First-principles data

formula & system & theory & remark & result \\
\hline
atomic H adsorbed on Al/Sc-terminated Al₃Sc(111) precovered with 4.3 N(CH₃)₂ per nm² & slab cell with a surface area of 1.16 nm² & rev-vdW-DF2 & - & net Bader charge on the adsorbate -0.85 e; work function change on adsorption -0.02 eV; highest harmonic wavenumber of the adsorbate 1078 cm-1 \\
COOH on I/Mo(110) at an I precoverage of 5.3 atoms/nm² & slab cell with a surface area of 1.12 nm² & rev-vdW-DF2 & - & net Bader charge on the adsorbate -0.88 e; work function change on adsorption 0.06 eV; highest harmonic wavenumber of the adsorbate 3558 cm-1 \\
Al(CH₃)₂Cl adsorption on NiAl(110) terminated by both Al and Ni, bearing 3.0 preadsorbed ethylcyclopentadienyl ligands per nm² & slab cell with a surface area of 1.64 nm² & rev-vdW-DF2 & it may split as it lands & net Bader charge on the adsorbate -0.03 e; work function change on adsorption 0.49 eV; highest harmonic wavenumber of the adsorbate 3006 cm-1 \\
H adatom on the Ni-terminated (100) facet of δ-Ni₂Si, with lattice parameters b < a < c and 8.6 SiCl per nm² preadsorbed & slab cell with a surface area of 1.05 nm² & rev-vdW-DF2 & an adsorbed state may be short-lived; the layer has a lower arrangement that the search missed & net Bader charge on the adsorbate -0.34 e; work function change on adsorption -0.03 eV; highest harmonic wavenumber of the adsorbate 1597 cm-1 \\
WCl5 adsorbed on bare In0.5Ga0.5As(110) & coverage 0.69 per nm², intact & r2SCAN+rVV10 & the gap nearly closes, so it's sensitive to the cell and method; the alloy is an ordered stand-in & net Bader charge on the adsorbate -0.51 e; vacuum level shift on adsorption 0.38 eV; magnitude of the adsorbate's Hirshfeld spin moment 1.03 μB \\
Ni(PF₃)₂ on the Al-terminated (10-11) surface of Ni₂Al₃ & - & rev-vdW-DF2 & - & net Bader charge on the adsorbate -2.10 e; work function change on adsorption (one adsorbate per 1.21 nm²) 0.76 eV; highest harmonic wavenumber of the adsorbate 828 cm-1 \\
MoF₆ on unpassivated, bare Cu(100) & adsorbed without dissociation, 0.99/nm² & r2SCAN+rVV10 & - & net Bader charge on the adsorbate -1.14 e; work function change on adsorption 1.16 eV; magnitude of the adsorbate's Hirshfeld spin moment 1.32 μB \\
ScBr₂ on the Sc/Si-terminated ScSi(010) surface (c < a < b setting) & - & rev-vdW-DF2 & - & net Bader charge on the adsorbate -0.40 e; work function change on adsorption (one adsorbate per 1.16 nm²) 0.63 eV; highest harmonic wavenumber of the adsorbate 278 cm-1 \\
acetylacetone (enol) adsorbed on bare tetragonal SrTiO3(001), TiO2-ended & adsorbed without dissociation, 0.83/nm² & r2SCAN+rVV10 & the real surface's reconstruction is left out; at best metastable, as a reacted form is lower in r2SCAN+rVV10 & net Bader charge on the adsorbate -0.09 e; vacuum level shift on adsorption -0.12 eV \\
CF₂ adsorbed on AlN(10-10), with one F on each top Al and one H on each top N & adsorbed without dissociation, 1.08/nm² & r2SCAN+rVV10 & at best metastable, as a reacted form is lower in r2SCAN+rVV10 & net Bader charge on the adsorbate 0.03 e; vacuum level shift on adsorption -0.38 eV \\
Rh(CH₂CHCH₂)(CH₂CHCH) on Al/Rh-terminated RhAl(110) with 3.0 preadsorbed I atoms/nm² & slab cell with a surface area of 1.01 nm² & rev-vdW-DF2 & - & net Bader charge on the adsorbate -0.98 e; work function change on adsorption -0.41 eV; highest harmonic wavenumber of the adsorbate 3115 cm-1 \\
NO adsorbed on Si(111), with one Cl on each top Si atom & coverage 0.87 per nm², intact & r2SCAN+rVV10 & the gap nearly closes, so it's sensitive to the cell and method; at best metastable, as a reacted form is lower in r2SCAN+rVV10 & net Bader charge on the adsorbate 0.00 e; vacuum level shift on adsorption -0.02 eV; magnitude of the adsorbate's Hirshfeld spin moment 0.98 μB \\
ZrCp(NMe2)3 adsorbed on hydroxylated β-Ga2O3(010), with 5.8 terminal OH and 5.8 bridging OH per nm² & coverage 0.73 per nm², intact & r2SCAN+rVV10 & - & net Bader charge on the adsorbate 0.08 e; vacuum level shift on adsorption -0.64 eV \\
Rh(100) with adsorbed CHCHO & - & rev-vdW-DF2 & - & net Bader charge on the adsorbate -0.56 e; work function change on adsorption (one adsorbate per 1.16 nm²) -0.30 eV; highest harmonic wavenumber of the adsorbate 3006 cm-1 \\
Ni(iPr-amd)2 adsorbed on Ni/Si-terminated NiSi(111) precovered with 1.3 N(CH3)2 per nm² & 1.54 nm² cell, iPr-amd: N,N'-diisopropylacetamidinate & rev-vdW-DF2 & the layer rearranges into a higher form than its reference, and a lower one may exist & net Bader charge on the adsorbate -1.39 e; work function change on adsorption -0.92 eV; highest harmonic wavenumber of the adsorbate 3055 cm-1 \\
CHCHCCHC adsorbed on Mo/Si-terminated tetragonal MoSi2(110) & - & rev-vdW-DF2 & - & net Bader charge on the adsorbate -3.07 e; work function change on adsorption (one adsorbate per 1.25 nm²) -0.23 eV; highest harmonic wavenumber of the adsorbate 3020 cm-1 \\